When Ba on the Hf site neighboring Ta on the Hf site in monoclinic hafnium oxide (N↑ − N↓ equivalent to 1 μB at q = 0 and 0 μB at q = -1, higher-lying local minimum at q = -1) is calculated with r2SCAN + one-dimensional multiphonon theory with HSE06 coupling (remark: one charge is never the lowest (negative U); the host also self-traps holes; from an extrapolated curve; near or past the s-wave limit, so it only shows fast capture; such values missed their lab check badly, and real capture can be far faster), the direct multiphonon capture cross-section at 300 K (hole capture at charge -1) is 2.4e-14 cm². We ran r2SCAN + one-dimensional multiphonon theory with HSE06 coupling on substitutional Te neighboring a C interstitial defect in diamond cubic silicon (Fd3̄m) (total magnetic moment 1 μB for q = +1 and 0 μB for q = 0) (remark: from an extrapolated curve; other routes probably dominate; such values missed their lab check badly, and real capture can be far faster) and found that its direct multiphonon capture cross-section at 300 K (hole capture at charge 0) is 3.2e-17 cm². When Sc on Al's site next to interstitial H in wurtzite AlN (P63mc) (net spin 0 μB at charge +1 and 1 μB at charge 0, in a metastable form at charge 0) is calculated with HISS + one-dimensional multiphonon theory with HSE06 coupling (remark: one charge is never the lowest (negative U); the carrier changes its orbital on the way; from an extrapolated curve; such values missed their lab check badly, and real capture can be far faster), the direct multiphonon capture cross-section at 300 K (electron capture at charge +1) is 6.2e-14 cm². We ran r2SCAN + one-dimensional multiphonon theory with HSE06 coupling on Mg on Si's site next to interstitial C in 4H-SiC (P63mc) (on the quasi-cubic site of Si, net spin 1 μB at charge -1 and 0 μB at charge -2) (remark: such values missed their lab check badly, and real capture can be far faster) and found that its direct multiphonon capture cross-section at 300 K (electron capture at charge -1) is 7.1e-17 cm². When Ag on the Ti site in tetragonal strontium titanate (total magnetic moment 0 μB for q = +1 and 1 μB for q = 0) is calculated with HISS + one-dimensional multiphonon theory with HSE06 coupling (remark: the same atoms are lower as another defect; one charge is never the lowest (negative U); the carrier changes its orbital on the way; depends on the cell's size; may include a distortion of the host itself; from an extrapolated curve; other routes probably dominate; such values missed their lab check badly, and real capture can be far faster), the direct multiphonon capture cross-section at 300 K (electron capture at charge +1) is 5.2e-21 cm². We ran DD-r2SCAN + one-dimensional multiphonon theory with HSE06 coupling on C on the N site in h-boron nitride (total magnetic moment 1 μB for q = 0 and 0 μB for q = -1) (remark: other routes probably dominate; such values missed their lab check badly, and real capture can be far faster) and found that its direct multiphonon capture cross-section at 300 K (hole capture at charge -1) is 5.5e-23 cm². When S on the O site neighboring a vacant O site in β-gallium oxide (C2/m) (on O bonded to 3 Ga at 1.91 Å on average and O bonded to 3 Ga at 1.91 Å on average, magnetization 0 μB per cell at charge +2 and 1 μB per cell at charge +1, not the lowest-energy form at charge +2) is calculated with DD-r2SCAN + one-dimensional multiphonon theory with HSE06 coupling (remark: one charge is never the lowest (negative U); one vibration describes it poorly; from an extrapolated curve; near or past the s-wave limit, so it only shows fast capture; such values missed their lab check badly, and real capture can be far faster), the direct multiphonon capture cross-section at 300 K (electron capture at charge +2) is 5.9e-12 cm². When Si on the Zn site neighboring a H interstitial defect in wurtzite zinc oxide (total magnetic moment 1 μB for q = +2 and 0 μB for q = +1) is calculated with HSE06 + one-dimensional multiphonon theory (remark: one charge is never the lowest (negative U); the pair isn't bound at some charges; such values missed their lab check badly, and real capture can be far faster), the direct multiphonon capture cross-section at 300 K (hole capture at charge +1) is 5.8e-19 cm², the direct multiphonon capture cross-section at 150 K (hole capture at charge +1) is 7.3e-20 cm², the direct multiphonon capture cross-section at 450 K (hole capture at charge +1) is 1.5e-18 cm², the direct multiphonon capture coefficient at 300 K (hole capture at charge +1) is 5.2e-12 cm³/s and the activation energy of the capture cross-section near 300 K (hole capture at charge +1) is 0.07 eV.